Computed values

According to GGA-PBE, CaGaGeH (space group #156) has an electron effective mass m* of 0.21 m_e.
According to GGA-PBEsol, Na6GeWO8 (space group P2) (on the lattice of Na6SnWO8) has an electron effective mass m* of 0.84 m_e.
At the GGA-PBE level, alpha-Si3N4 (space group P31c) (+2.4% uniaxial strain along [11-20]) (remark: doubtful) shows an electron effective mass m* of 0.73 m_e. In experiments on Si3N4 (amorphous), the electron mass is 0.5 m_e (film, approximate value).
According to GGA-PBEsol, Ga2AlAs3 (space group #156) (in the Ga2AlP3 lattice) has an electron effective mass m* of 0.31 m_e.
At the r²SCAN level, ZrSiC2 (space group #186) (uniaxial strain ∥ [0001]: -0.75%) shows an electron effective mass m* of 0.51 m_e.
According to optB86b-vdW, RbOH (space group #63) (+4.5% shear deformation between [010] and [001]) has an electron effective mass m* of 0.44 m_e.
At the WC level, Mg4GeSiO8 (space group P3m1) (-0.8% uniaxial strain along [0001]) shows an electron effective mass m* of 0.41 m_e.
According to GGA-PBEsol, ilmenite CdTiO3 has an electron effective mass m* of 2.00 m_e.
At the GGA-PBEsol level, B3 TiC shows an electron effective mass m* of 0.51 m_e.
According to GGA-PBEsol, Cu4In3AlO8 (space group #12) (-1.5% equibiaxial strain in (001)) has an electron effective mass m* of 0.52 m_e.
According to LAK, K2Ge2Br3I3 (space group #8) has an electron effective mass m* of 0.10 m_e.
At the WC level, K3TaO8 (space group #121) (+0.75% equibiaxial strain in (001)) shows an electron effective mass m* of 1.50 m_e.
At the SCAN level, ordered Sn0.5Si0.5O2 (space group #109) shows an electron effective mass m* of 0.28 m_e.
At the AM05 level, Mg2CdZnO4 (space group #6) (biaxially strained by +1.6% in the (001) plane, cell otherwise fixed) shows an electron effective mass m* of 0.24 m_e.
At the DFT-LDA level, AsTaO4 (space group Cmmm) (at 3 GPa) shows an electron effective mass m* of 0.29 m_e.
According to GGA-PBEsol, CdZn3STe3 (space group Pmm2) has an electron effective mass m* of 0.07 m_e.
According to GGA-PBEsol, TiSi2O6 (space group #5) (remark: doubtful) has an electron effective mass m* of 5.60 m_e.
At the GGA-PBEsol level, Mg2Zn2STe3 (space group #25) shows an electron effective mass m* of 0.15 m_e.
At the r2SCAN+D3(BJ) level, Mg2PI (space group R3m) shows an electron effective mass m* of 0.22 m_e.
According to r²SCAN, LiAuTa2O6 (space group R3) has an electron effective mass m* of 1.34 m_e.
At the PBEsol+U level, In6TeO12 (space group #148) shows an electron effective mass m* of 0.17 m_e.
At the DFT-LDA level, As2O2BrI (space group P4mm) (remark: doubtful: the gap is so narrow that the bands may be inverted) shows an electron effective mass m* of 0.24 m_e.
According to GGA-PBEsol, SiO2 (space group Pccn) (+1% biaxial strain in the (100) plane) has an electron effective mass m* of 0.51 m_e. Experiment gives SiO2 (amorphous) an electron mass of 0.5 m_e (film, tunnelling effective mass, thermally grown thin oxide, Fowler-Nordheim tunnelling).
According to r²SCAN, ordered Ga0.5Al0.5N (space group #156) (biaxially strained by +1.5% in the (11-20) plane, cell otherwise fixed) has an electron effective mass m* of 0.23 m_e.
According to GGA-PBE, GeSiO4 (space group I-4) has an electron effective mass m* of 0.56 m_e.
According to GGA-PBE, SnCSi2O8 (space group #71) has an electron effective mass m* of 0.32 m_e.
According to vdW-DF, NaLiTa2O6 (space group #146) (remark: doubtful) has an electron effective mass m* of 0.86 m_e.
At the PBE+D3(BJ) level, GaS (space group R3m) (+3.6% uniaxial strain along [0001]) shows an electron effective mass m* of 0.48 m_e.
According to GGA-PBEsol, Li2TiWO6 (space group #83) (in the Li2SnWO6 lattice) (remark: doubtful) has an electron effective mass m* of 0.48 m_e.
At the PW91 level, Y3NbO7 (space group #65) (at a pressure of 10 GPa) (remark: doubtful) shows an electron effective mass m* of 0.89 m_e.
At the GFN1-xTB (tight binding) level, SnSi6C7 (space group R3m) (-2.25% uniaxial strain along [0001]) shows an electron effective mass m* of 0.60 m_e.
At the LDA (VWN) level, Cs2LiBiBr6 (space group #225) shows an electron effective mass m* of 0.47 m_e.